{"compound": "wurtzite MgSe", "space_group": "P6_3mc, No. 186", "method": "DFT-PBEsol", "length of lattice vector a [Å]": 4.219, "cell length c [Å]": 6.782, "density [g cm⁻³]": 3.280, "mean distance to the closest neighbouring atom [Å]": 2.569, "Se–neighbour distance averaged over the 4 closest atoms [Å]": 2.571, "observed": "a = 4.145, c = 6.723 Å (hexagonal); MgSe (phase not stated): density 4.21 g/cm³"}
{"compound": "GaInSe2", "space_group": "P-6m2, No. 187", "method": "HSEsol", "theoretical widest band gap in the vicinity of the Fermi level [eV]": 1.108, "theoretical energy gap between occupied and unoccupied states [eV]": 1.108}
{"compound": "Cd2HgSeTe2", "space_group": "P3m1", "system": "Bi substituting for Se, 1 in 4", "method": "revPBE", "remark": "doubtful", "net μ_spin per cell [μB]": 0.365, "maximum local spin moment [μB]": 0.132}
{"compound": "TiSi4C5", "space_group": "R3m, No. 160", "system": "neutral carbon-site vacancy (VC) (site 4 of 5), calculated in a cell of 40 atoms", "method": "DFT-r2SCAN", "remark": "doubtful: the moment doesn't fit the electron count, so bands are partly filled on this k-mesh", "theoretical widest band gap in the vicinity of the Fermi level [eV]": 0.290, "theoretical energy gap between occupied and unoccupied states [eV]": 0.000}
{"compound": "Mn2KAs2", "space_group": "I4/mmm, No. 139", "system": "copper substituting for manganese (CuMn), 1 in every 10 substituted", "method": "DFT-PBE", "length of lattice vector a [Å]": 3.981, "cell length c [Å]": 13.98, "⟨d⟩ from the doped site to its 4 NNs [Å]": 2.454, "relative change in volume per atom [%]": 0.403}
{"compound": "Ni2TlS2", "space_group": "I4/mmm", "system": "(101) surface, 7.1 Å film", "method": "DFT-PBEsol", "electronic density of states near the Fermi level (within about 0.2 eV) [states/eV per atom]": 0.956}
{"compound": "Zn2CdMg2S5", "space_group": "R3m, No. 160", "system": "(11-20) facet, 7.9 Å thick film", "method": "DFT-PBEsol", "EA [eV]": 3.64}
{"compound": "orthorhombic TlI", "system": "2D sheet, 2-layer-thick film", "method": "HSE06@PBE", "E_vac − E_VBM [eV]": 5.53, "observed": "TlI (Cmcm): ionisation energy 5.6 eV (p-type)"}
{"compound": "HfSSe", "space_group": "P3m1", "system": "sheet, 4 layers", "method": "DFT (LDA)", "remark": "doubtful", "E_vac − E_VBM [eV]": 6.10}
{"compound": "Ga4Sb3Bi", "space_group": "P-4m2, No. 115", "system": "phosphorus substituting for antimony (PSb) (site 2 of 2), 1 in every 12 substituted", "method": "RPBE", "theoretical energy gap between occupied and unoccupied states [eV]": 0.000}
{"compound": "orthorhombic TiNiSi", "space_group": "Pnma", "system": "(100) surface, 6.2 Å film", "method": "DFT-PBEsol", "remark": "doubtful: it includes the strain energy of another functional's geometry", "specific surface energy [J/m^2]": 3.03}
{"compound": "GeSiCSn", "space_group": "P3m1, No. 156", "method": "DFT-PBE", "electronic density of states near the Fermi level (within about 0.2 eV) [states/eV per atom]": 0.063}
{"compound": "SnPbCs2I4Br2", "space_group": "Pmmm, No. 47", "method": "revPBE+D3(BJ)", "remark": "doubtful: the cell and its end members may not have kept one structure", "mixing energy relative to Cs2PbSnBr6 and Cs2PbSnI6 in the P4/mmm structure [meV atom⁻¹]": 18.62}
{"compound": "Si7Ge", "space_group": "P-43m, No. 215", "system": "antimony substituting for germanium (SbGe), 1 in every 4 substituted", "method": "SevenNet-0 (machine-learned potential)", "substitutional energy [eV]": 0.37}
{"compound": "MoW6", "space_group": "P-1, No. 2", "method": "GFN1-xTB (tight binding)", "V/N [Å³/atom]": 17.3}
{"compound": "PtPd2", "space_group": "I4/mmm", "system": "neutral Pt vacancy, 27-atom cell", "method": "DFT-PBE", "remark": "doubtful", "electronic density of states near the Fermi level (within about 0.4 eV) [states/eV per atom]": 1.576}